Calculated properties

With HSE06-D3(BJ)//r²SCAN+rVV10, we obtain for the reaction Zr* + 4 F* + pyridine(g) → Zr vacancy + ZrF4(py)(g) (py = pyridine) at a top Zr atom (originally bonded to 6 F) on β-ZrF4(-111) (1.80 nm² cell) (remark: not checked against measurements) an energy of the overall reaction per atom removed of 1.35 eV. Calculations on the aqueous cleavage of the Si-O bond of SiF2-O in the ring SiF2O(SiH2O)4 (a cluster model of SiO2) by water (associative route in pure H₂O, 3 explicit waters in addition to the reactants) with ωB97M-V/SMD//B3LYP-D4 (remark: this method missed its lab check) yield a gas-phase electronic component of the free-energy barrier at 25 °C of -1.2 kJ/mol, an implicit solvation contribution to the free energy barrier at 25 °C of -17.6 kJ/mol, a contribution of the zero-point energy change to the free energy of activation at 25 °C of 8.9 kJ/mol, a thermal enthalpy part of the Gibbs energy barrier at 25 °C of -2.8 kJ/mol and an entropy term (-TΔS) of the free energy barrier at 25 °C of 53.8 kJ/mol. With B3LYP-D4/C-PCM, we obtain for the aqueous cleavage of the Sn-O bond of Sn(OH)3-OSn(OH)2CH3 (a cluster model of a tin-oxo resist) by HCl (3 further explicit waters, etchant at 1 mol/L, its parts already together, a path on which the metal first binds the new group) (remark: this method missed its lab check; the metal has fewer neighbors than in many solids, so may react far more easily than its film; the metal may hold too few waters; ωB97M-V's barriers on metals are below measured ones; forms with a further bridge, which can be much lower, were left out) a G(top) − G(bottom) at 25 °C for the two points that set the ωB97M-V barrier of 32.1 kJ/mol. Calculations on P substituting for Al in CuAu-I GaAlAs2 (alloy with ordered site occupancies) with DD-RSH-CAM yield a zero-phonon line energy E_ZPL for capture of a hole by the defect with charge 0 of 1.14 eV, a relaxation energy for hole capture in charge state 0 of 1.10 eV, a mean phonon energy E_ph for capture of a hole by the 0 charge state of 7 meV, a lower bound on the electron–phonon coupling strength (Huang–Rhys S) for hole capture at defect charge 0 of 151.0 and a classical NMP hole-capture barrier (initial charge state 0) of 0.00 eV. With HSE06 on r²SCAN geometries, we obtain for a Zn atom (neighbours O at 1.93, 1.97, 2.03 and 2.08 Å; nearest metal Zn at 2.86 Å; 4.25 Å from the defect) at an O vacancy (charge +1; the missing O was bonded to 2 Ga and 1 Zn; nearest metals Ga at 1.6 Å, Ga at 1.9 Å, Zn at 2.2 Å, Zn at 3.0 Å and Zn at 3.4 Å) in amorphous Ga-Zn-O with Ga:Zn = 1:5 (remark: a learned potential made the glass; the structure isn't a minimum in HSE06; this form is never the stable one in HSE06) a N_s↑ − N_s↓ in the atom's PAW sphere of 0.002 electrons, a p-electron spin moment of the atom within its PAW sphere of 0.002 electrons and a local d spin magnetization in the PAW sphere of 0.001 electrons. Calculations on the gas-phase dissociative ionization e⁻ + FCN → CF + N⁺ + 2 e⁻ (parent molecule: cyanogen fluoride) with B2GP-PLYP-D3(BJ)//ωB97X-D3(BJ) (remark: this method's mean absolute error is over its lab check's limit) yield a thermodynamic energy threshold E_thr at 0 K of 21.72 eV. Calculations on ordered Ga-for-Al substitution (1 per 8 Al sites) in AlN (P63mc) (B4 parent lattice, cell formula Al7GaN8, cell symmetry P3m1, total charge 0) with RPBE yield an average cell edge a reduced to the host unit cell of 3.157 angstrom and an average lattice constant ⟨c⟩ in terms of the host cell of 5.080 angstrom. Calculations on the aqueous species MnF(OH)(H2O)4⁺ (octahedrally coordinated, four unpaired electrons, S = 2) with ωB97M-V/SMD//B3LYP-D4 with no outer waters yield an E_HOMO of -10.795 eV, an E_LUMO (possibly a diffuse state) of -0.901 eV, a continuum solvation energy of -338.4 kJ/mol and a magnitude of the dipole moment with the center of mass as origin of 4.56 D.